DFT results

Compound  Theory  Result
P for Si in plane 2 (site 1, with 1 Ti and 4 Si as neighbours) at a contact of amorphous Ti0.50Si0.50 on Si, sample 11  HSE06 + spin-orbit coupling  segregation energy relative to the bulk -0.488 eV; electron SBH shift -0.135 eV
a-Ti0.50Si0.50/Si contact sample 17 with interstitial C in the film (site 3, neighbors: 3 Ti, 3 Si)  r2SCAN (VASP, relaxed)  segregation energy relative to the bulk -0.885 eV; electron SBH shift 0.00783 eV; volume change on adding the dopant 0.211 Å³
As for Si in plane 2 (site 2, with 1 Ti and 4 Si as neighbours) at a contact of amorphous Ti0.50Si0.50 on Si, sample 26  r2SCAN (our DFT code, on VASP's structure)  segregation energy relative to the bulk -0.414 eV; electron SBH shift -0.0524 eV
amorphous Ti0.50(Si,Ge)0.50 contact to Si0.5Ge0.5 with Ge replaced by Se at film site 2 (neighbouring atoms 5 Ti, 2 Ge and 1 Si, sample 2)  r2SCAN (VASP, relaxed)  segregation energy relative to the bulk -2.20 eV; electron SBH shift -0.0524 eV; volume change on adding the dopant 2.63 Å³
Si-site P impurity in the amorphous overlayer of Ti0.50(Si,Ge)0.50/Si0.5Ge0.5 contact sample #11 (site #4, neighbors Ti ×2, Ge ×1, Si ×2)  r2SCAN (VASP, relaxed)  segregation energy relative to the bulk -1.33 eV; electron SBH shift 0.0439 eV; volume change on adding the dopant -14.1 Å³
S impurity occupying the Si site with 3 Ge and 2 Si neighbours on the film side of the interface between Si0.5Ge0.5 and amorphous Ti0.50(Si,Ge)0.50 (site 1, sample 15)  PET-MAD (a learned potential, unrelaxed)  segregation energy relative to the bulk -1.12 eV
arsenic impurity occupying germanium site 24, surrounded by 7 Ti, in an amorphous Ti0.50(Si,Ge)0.50 film contacting Si0.5Ge0.5 (wide sample 6)  r2SCAN (VASP, relaxed, force limit: 0.01)  segregation energy relative to the bulk -1.39 eV; electron SBH shift -0.0169 eV; volume change on adding the dopant 0.415 Å³
P substituting for Si in plane 4 (site 1, 4 Si neighbors) at the a-Pt0.50Si0.50/Si interface, sample 3  r2SCAN (VASP, relaxed, k points: 4, spin orbit: False)  segregation energy relative to the bulk -0.674 eV; electron SBH shift -0.950 eV; volume change on adding the dopant -1.46 Å³
P for Si in plane 4 (site 1, with 4 Si as neighbours) at a contact of amorphous Co0.50Si0.50 on Si, sample 2  r2SCAN (VASP, relaxed)  segregation energy relative to the bulk -0.824 eV; electron SBH shift -0.828 eV; volume change on adding the dopant -1.87 Å³
substitutional B on Si site 9 (6 Ti and 3 Si neighbors) in the film of the amorphous Ti0.50Si0.50/Si contact (sample 17)  PET-MAD (a learned potential, unrelaxed)  segregation energy relative to the bulk 0.0136 eV
In_Si defect coordinated to 2 Pt and 2 Si at site 1 in plane 1 of Si/a-Pt0.50Si0.50 junction sample 3  PET-MAD (a learned potential, unrelaxed)  segregation energy relative to the bulk 0.109 eV
a-Ti0.33(Si,Ge)0.67/Si0.5Ge0.5 junction (sample 2) with one Ge atom of the amorphous film (site 4, next to 4 Ti and 3 Si) replaced by B  r2SCAN (VASP, relaxed)  segregation energy relative to the bulk -0.494 eV; electron SBH shift 0.0234 eV; volume change on adding the dopant -6.39 Å³
substitutional S on Si site 3 (7 Ti and 1 Si neighbors) in the film of the amorphous Ti0.50Si0.50/Si contact (sample 7)  HSE06 + spin-orbit coupling  segregation energy relative to the bulk -2.43 eV; electron SBH shift -0.0257 eV
Se-doped a-Ti0.50Si0.50/Si contact (wide sample 3, dopant on Si site 2 in the film, next to 4 Ti + 2 Si)  r2SCAN (VASP, relaxed)  segregation energy relative to the bulk -1.89 eV; electron SBH shift -0.00329 eV; volume change on adding the dopant 4.76 Å³
In substituting for Si in plane 3 (site 2, 4 Si neighbors) at the a-Ti0.50Si0.50/Si interface, sample 1  PET-MAD (a learned potential, unrelaxed)  segregation energy relative to the bulk 0.0404 eV
B substituting for Si in plane 3 (site 1, 4 Si neighbors) at the a-Ni0.50Si0.50/Si interface, sample 1  HSE06 (our DFT code, unrelaxed)  segregation energy relative to the bulk -0.5 eV; electron SBH shift 0.437 eV